Simulation summary

* GaSnTi₆ (P-6m2, hexagonal): DFT (LDA) (remark: doubtful: it includes the strain energy of another functional's geometry) formation energy -0.32 eV/atom